DFT results

Crystal	Symmetry	Functional	Remark	Result
Zr₅Al₂C₃	R-3m, No. 166	r2SCAN	-	atomic volume 16.6 Å³/atom
Cr₃Au₅	Cmmm, No. 65	HISS	not the ground state	computed band gap 0.00 eV